First-principles data

compound & space group & case & method & remark & Seebeck coefficient at 600 K and a carrier concentration of 1e+18 cm⁻³ [uV/K] & Seebeck coefficient at 600 K and a carrier concentration of 1e+19 cm⁻³ [uV/K] & Seebeck coefficient at 600 K and a carrier concentration of 1e+20 cm⁻³ [uV/K] & Seebeck coefficient at 600 K and a carrier concentration of 1e+21 cm⁻³ [uV/K] \\
\hline
monoclinic Ba₅Bi₂O₂ (barium bismuth oxide) & C2/m, #12 & conduction electrons & r2SCAN with spin–orbit coupling & The undoped crystal's own electrons and holes change the coefficient by 10 μV/K or more up to 10¹⁸ per cm³ at 900 K, and the second set's often at heavier doping and lower temperature too. Those values hang on the gap, and on giving electrons and holes the same relaxation time. r2SCAN usually makes a gap too narrow. HSE06 gives these bands a gap of 1.11 eV & -632 & -435 & -244 & -101 \\
orthorhombic Ba₂La₂O₅ (barium lanthanum oxide) & Pnma, #62 & hole carriers & HSE06 with spin–orbit coupling & - & 746 & 547 & 351 & 159 \\